r2SCAN+rVV10 gives Al0.6Zr0.26Mg0.14O1.56 glass (remark: a learned potential made the glass) an electronic dielectric constant of 3.32 and an εs of 13.2.
r2SCAN+rVV10 gives Hf0.64Al0.18Zr0.18O1.91 glass (remark: a learned potential made the glass) an electronic dielectric constant of 4.29 and an εs of 18.8.